CH3-functionalized α-cristobalite SiO2(101) with 4.9 Si–CH3 sites/nm², intact adsorbed AlMe2Cl, adsorbate coverage of 0.61 per nm² by r2SCAN on r2SCAN+rVV10 geometries => shift of the vacuum level by the adsorbate (relative to the adsorbate-free surface) 0.55 eV
bare α-Al2O3 (0001) substrate, reacted H2Se (split into HSe (on Al) and H (on O)), adsorbate coverage of 0.73 per nm² by r2SCAN on r2SCAN+rVV10 geometries (remark: other products may be lower) => shift of the vacuum level by the adsorbate (relative to the adsorbate-free surface) 0.58 eV
Si(111), with one OH on each top Si atom, adsorbed product of the step O-H* + SiMe3(NMe2) → O-SiMe3* + HNMe2, coverage 0.87 per nm² by r2SCAN on r2SCAN+rVV10 geometries (remark: an idealized termination; the product may have lower forms) => shift of the vacuum level by the adsorbate (relative to the adsorbate-free surface) -0.07 eV
amorphous HfO2 with 6.7 F per nm², reacted MoO2Cl2 (split into ClMoO2 (on Hf and O) and Cl (on Hf)), coverage 0.84 per nm² by r2SCAN on r2SCAN+rVV10 geometries (remark: one small patch, and a learned potential made the glass; the surface is metastable, as it has a lower form; other products may be lower) => shift of the vacuum level by the adsorbate (relative to the adsorbate-free surface) 0.33 eV
a-InGaZnO4 (6.9 OH/nm²), intact adsorbed hexafluoroacetylacetone (enol), adsorbate coverage of 0.86 per nm² by r2SCAN on r2SCAN+rVV10 geometries (remark: one small patch, and a learned potential made the glass; the surface is metastable, as it has a lower form; at best metastable, as a reacted form is lower; a bond of the surface opens) => shift of the vacuum level by the adsorbate (relative to the adsorbate-free surface) 0.34 eV
amorphous Si3N4 with 4.3 NH2 and 4.3 NH per nm², intact adsorbed HfCl4, coverage 0.86 per nm² by r2SCAN on r2SCAN+rVV10 geometries (remark: one small patch, and a learned potential made the glass; the surface is metastable, as it has a lower form) => shift of the vacuum level by the adsorbate (relative to the adsorbate-free surface) 1.72 eV
bare Ge(100), with buckled dimers (p(2×2)), intact adsorbed iPrOH, coverage 0.78 per nm² by r2SCAN on r2SCAN+rVV10 geometries => shift of the vacuum level by the adsorbate (relative to the adsorbate-free surface) -0.56 eV
pristine AlN (10-10) facet, reacted EtSH (split into C2H5S (on Al) and H (on N)), adsorbate coverage of 1.08 per nm² by r2SCAN on r2SCAN+rVV10 geometries (remark: other products may be lower) => shift of the vacuum level by the adsorbate (relative to the adsorbate-free surface) -0.20 eV